DFT results

SevenNet-0 (machine-learned potential) run on K3Na2AuO2Te [No. 115] finished: second-order elastic constant C44 = 7.17 GPa, Poisson's ratio (Voigt–Reuss–Hill average) = 0.292, longitudinal wave velocity of the polycrystalline aggregate = 3.348 km s⁻¹, speed of sound (shear waves, polycrystal) = 1.815 km s⁻¹, Debye temperature from elastic wave velocities = 200.3 K
MACE-MPA-0 (machine-learned potential) run on Nb8Co [No. 139] finished: second-order elastic constant C44 = 24.80 GPa, Poisson's ratio (Voigt–Reuss–Hill average) = 0.405, longitudinal wave velocity of the polycrystalline aggregate = 5.289 km s⁻¹, speed of sound (shear waves, polycrystal) = 2.111 km s⁻¹, Debye temperature from elastic wave velocities = 275.4 K
DFT-r2SCAN run on InAs [P63mc], on the lattice of InSb finished: second-order elastic constant C44 = 19.80 GPa, Poisson's ratio (Voigt–Reuss–Hill average) = 0.043, longitudinal wave velocity of the polycrystalline aggregate = 3.201 km s⁻¹, speed of sound (shear waves, polycrystal) = 2.212 km s⁻¹, Debye temperature from elastic wave velocities = 218.6 K [experimental value: unstrained InAs (F-43m): Poisson's ratio = 0.28 (polycrystal), longitudinal speed of sound = 4.35 km/s, transverse speed of sound = 2.35 km/s; unstrained InAs (sphalerite, F-43m): Debye temperature = 249 K]
MACE-MPA-0 (machine-learned potential) run on Ni3Cd4 [R-3m] finished: second-order elastic constant C44 = 22.28 GPa, Poisson's ratio (Voigt–Reuss–Hill average) = 0.387, longitudinal wave velocity of the polycrystalline aggregate = 3.414 km s⁻¹, speed of sound (shear waves, polycrystal) = 1.465 km s⁻¹, Debye temperature from elastic wave velocities = 185.0 K
MACE-MPA-0 (machine-learned potential) run on In4BP5 [I-4m2] finished: second-order elastic constant C44 = 33.78 GPa, Poisson's ratio (Voigt–Reuss–Hill average) = 0.330, empirically predicted hardness H_V = 4.430 GPa, longitudinal wave velocity of the polycrystalline aggregate = 5.097 km s⁻¹, speed of sound (shear waves, polycrystal) = 2.567 km s⁻¹, Debye temperature from elastic wave velocities = 300.0 K
PET-OMAD-S (machine-learned potential) run on In3Ga3P2As4 [P3m1] finished: second-order elastic constant C44 = 26.64 GPa, Poisson's ratio (Voigt–Reuss–Hill average) = 0.279, empirically predicted hardness H_V = 4.703 GPa, longitudinal wave velocity of the polycrystalline aggregate = 4.439 km s⁻¹, speed of sound (shear waves, polycrystal) = 2.457 km s⁻¹, Debye temperature from elastic wave velocities = 280.4 K
MACE-MPA-0 (machine-learned potential) run on Al3LuSc2O9 [No. 156] finished: second-order elastic constant C44 = 17.17 GPa, Poisson's ratio (Voigt–Reuss–Hill average) = 0.314, longitudinal wave velocity of the polycrystalline aggregate = 4.983 km s⁻¹, speed of sound (shear waves, polycrystal) = 2.594 km s⁻¹, Debye temperature from elastic wave velocities = 375.2 K
PET-MAD-S 1.6 (machine-learned potential) run on TiMoRu2 [No. 123] finished: second-order elastic constant C44 = 81.39 GPa, Poisson's ratio (Voigt–Reuss–Hill average) = 0.333, longitudinal wave velocity of the polycrystalline aggregate = 5.430 km s⁻¹, speed of sound (shear waves, polycrystal) = 2.718 km s⁻¹, Debye temperature from elastic wave velocities = 371.3 K
MACE-MPA-0 (machine-learned potential) run on TaIr3 [No. 139] finished: second-order elastic constant C44 = 238.5 GPa, Poisson's ratio (Voigt–Reuss–Hill average) = 0.274, longitudinal wave velocity of the polycrystalline aggregate = 5.545 km s⁻¹, speed of sound (shear waves, polycrystal) = 3.096 km s⁻¹, Debye temperature from elastic wave velocities = 414.9 K
DFT-HSE06 run on Lu3Co2Zn [No. 123] (remark: doubtful) finished: second-order elastic constant C44 = 56.24 GPa, Poisson's ratio (Voigt–Reuss–Hill average) = 0.206, longitudinal wave velocity of the polycrystalline aggregate = 3.724 km s⁻¹, speed of sound (shear waves, polycrystal) = 2.267 km s⁻¹, Debye temperature from elastic wave velocities = 274.7 K
DFT-PBEsol run on SrHgAs [No. 187], at the lattice parameters of SrAuAs finished: second-order elastic constant C44 = 33.80 GPa
MACE-MPA-0 (machine-learned potential) run on Cu3AuS2 [No. 155] finished: second-order elastic constant C44 = 1.72 GPa, Poisson's ratio (Voigt–Reuss–Hill average) = 0.433
DFT-r2SCAN run on MgCuNiIn [No. 216] finished: second-order elastic constant C44 = 79.61 GPa, Poisson's ratio (Voigt–Reuss–Hill average) = 0.314, longitudinal wave velocity of the polycrystalline aggregate = 4.821 km s⁻¹, speed of sound (shear waves, polycrystal) = 2.510 km s⁻¹, Debye temperature from elastic wave velocities = 339.6 K
SevenNet-0 (machine-learned potential) run on VW8 [No. 139] finished: second-order elastic constant C44 = 25.78 GPa, Poisson's ratio (Voigt–Reuss–Hill average) = 0.447, longitudinal wave velocity of the polycrystalline aggregate = 4.426 km s⁻¹, speed of sound (shear waves, polycrystal) = 1.368 km s⁻¹, Debye temperature from elastic wave velocities = 184.3 K
DFT-PBEsol run on ordered BaCl1.5Br0.5 [No. 164] finished: second-order elastic constant C44 = 14.89 GPa
PET-MAD-S 1.6 (machine-learned potential) run on V3MoN2 [No. 156] finished: second-order elastic constant C44 = 35.46 GPa, Poisson's ratio (Voigt–Reuss–Hill average) = 0.367, longitudinal wave velocity of the polycrystalline aggregate = 7.291 km s⁻¹, speed of sound (shear waves, polycrystal) = 3.340 km s⁻¹, Debye temperature from elastic wave velocities = 507.9 K
MACE-MPA-0 (machine-learned potential) run on Co2Pt2Ni3Al7 [No. 123], at the lattice parameters of Ir2Pt2Ni3Al7 finished: second-order elastic constant C44 = 78.33 GPa, Poisson's ratio (Voigt–Reuss–Hill average) = 0.338, longitudinal wave velocity of the polycrystalline aggregate = 5.077 km s⁻¹, speed of sound (shear waves, polycrystal) = 2.511 km s⁻¹, Debye temperature from elastic wave velocities = 354.7 K
MACE-MPA-0 (machine-learned potential) run on RuCu3Al4 [No. 123] finished: second-order elastic constant C44 = 87.87 GPa, Poisson's ratio (Voigt–Reuss–Hill average) = 0.347, longitudinal wave velocity of the polycrystalline aggregate = 5.834 km s⁻¹, speed of sound (shear waves, polycrystal) = 2.821 km s⁻¹, Debye temperature from elastic wave velocities = 399.6 K
SevenNet-0 (machine-learned potential) run on Hf5C4S [No. 166] finished: second-order elastic constant C44 = 109.8 GPa, Poisson's ratio (Voigt–Reuss–Hill average) = 0.277, longitudinal wave velocity of the polycrystalline aggregate = 5.470 km s⁻¹, speed of sound (shear waves, polycrystal) = 3.037 km s⁻¹, Debye temperature from elastic wave velocities = 423.4 K
PET-OMat-S (machine-learned potential) run on MnCo2Pt9 [No. 123] finished: second-order elastic constant C44 = 98.85 GPa, Poisson's ratio (Voigt–Reuss–Hill average) = 0.335, longitudinal wave velocity of the polycrystalline aggregate = 4.138 km s⁻¹, speed of sound (shear waves, polycrystal) = 2.063 km s⁻¹, Debye temperature from elastic wave velocities = 280.7 K
SevenNet-l3i5 (machine-learned potential) run on Ga2Al4As5P [No. 156] finished: second-order elastic constant C44 = 26.34 GPa, Poisson's ratio (Voigt–Reuss–Hill average) = 0.294, empirically predicted hardness H_V = 4.734 GPa, longitudinal wave velocity of the polycrystalline aggregate = 5.239 km s⁻¹, speed of sound (shear waves, polycrystal) = 2.830 km s⁻¹, Debye temperature from elastic wave velocities = 330.3 K
MACE-MPA-0 (machine-learned potential) run on NbNi [No. 123] finished: second-order elastic constant C44 = 91.63 GPa, Poisson's ratio (Voigt–Reuss–Hill average) = 0.355, longitudinal wave velocity of the polycrystalline aggregate = 5.582 km s⁻¹, speed of sound (shear waves, polycrystal) = 2.650 km s⁻¹, Debye temperature from elastic wave velocities = 364.6 K
PET-OMat-S (machine-learned potential) run on Hf2MnIr2NiAl2 [No. 115], at the lattice parameters of Ti2MnIr2NiAl2 finished: second-order elastic constant C44 = 115.6 GPa, Poisson's ratio (Voigt–Reuss–Hill average) = 0.348, longitudinal wave velocity of the polycrystalline aggregate = 5.462 km s⁻¹, speed of sound (shear waves, polycrystal) = 2.635 km s⁻¹, Debye temperature from elastic wave velocities = 369.6 K
MACE-MPA-0 (machine-learned potential) run on Ni7Pd9 [No. 139] finished: second-order elastic constant C44 = 103.9 GPa, Poisson's ratio (Voigt–Reuss–Hill average) = 0.330, longitudinal wave velocity of the polycrystalline aggregate = 4.927 km s⁻¹, speed of sound (shear waves, polycrystal) = 2.484 km s⁻¹, Debye temperature from elastic wave velocities = 347.8 K
PET-OMat-S (machine-learned potential) run on Ca2Ni3P [No. 166] finished: second-order elastic constant C44 = 23.72 GPa, Poisson's ratio (Voigt–Reuss–Hill average) = 0.322, longitudinal wave velocity of the polycrystalline aggregate = 5.197 km s⁻¹, speed of sound (shear waves, polycrystal) = 2.663 km s⁻¹, Debye temperature from elastic wave velocities = 358.3 K
PET-MAD-S 1.6 (machine-learned potential) run on Ca4ZnTe5 [R-3m] finished: second-order elastic constant C44 = 19.93 GPa, Poisson's ratio (Voigt–Reuss–Hill average) = 0.417, longitudinal wave velocity of the polycrystalline aggregate = 3.346 km s⁻¹, speed of sound (shear waves, polycrystal) = 1.261 km s⁻¹, Debye temperature from elastic wave velocities = 136.1 K
PET-OMat-S (machine-learned potential) run on Ta7CrAu4 [No. 107] finished: second-order elastic constant C44 = 54.79 GPa, Poisson's ratio (Voigt–Reuss–Hill average) = 0.373, longitudinal wave velocity of the polycrystalline aggregate = 3.952 km s⁻¹, speed of sound (shear waves, polycrystal) = 1.781 km s⁻¹, Debye temperature from elastic wave velocities = 230.6 K
SevenNet-0 (machine-learned potential) run on MgTaAu6 [No. 123] finished: second-order elastic constant C44 = 16.38 GPa, Poisson's ratio (Voigt–Reuss–Hill average) = 0.436
DFT-HSE06 run on Ti2MoNi [P4/mmm], on the lattice of Ti2MoPd finished: second-order elastic constant C44 = 1.69 GPa, Poisson's ratio (Voigt–Reuss–Hill average) = 0.430, longitudinal wave velocity of the polycrystalline aggregate = 4.782 km s⁻¹, speed of sound (shear waves, polycrystal) = 1.675 km s⁻¹, Debye temperature from elastic wave velocities = 227.0 K
MACE-MPA-0 (machine-learned potential) run on MnFe2PdCo2 [P4mm] finished: second-order elastic constant C44 = 112.1 GPa, Poisson's ratio (Voigt–Reuss–Hill average) = 0.325, longitudinal wave velocity of the polycrystalline aggregate = 5.583 km s⁻¹, speed of sound (shear waves, polycrystal) = 2.846 km s⁻¹, Debye temperature from elastic wave velocities = 407.0 K
EAM (force field) run on Ti4PdCu [No. 123] (remark: doubtful: it relaxed to a cell whose proportions differ from the given one's by over 8%) finished: second-order elastic constant C44 = 78.11 GPa, Poisson's ratio (Voigt–Reuss–Hill average) = 0.381, longitudinal wave velocity of the polycrystalline aggregate = 5.168 km s⁻¹, speed of sound (shear waves, polycrystal) = 2.265 km s⁻¹, Debye temperature from elastic wave velocities = 299.4 K
EAM (force field) run on CoAg3Al3 [No. 160] finished: second-order elastic constant C44 = 31.40 GPa, Poisson's ratio (Voigt–Reuss–Hill average) = 0.351, longitudinal wave velocity of the polycrystalline aggregate = 4.806 km s⁻¹, speed of sound (shear waves, polycrystal) = 2.304 km s⁻¹, Debye temperature from elastic wave velocities = 306.4 K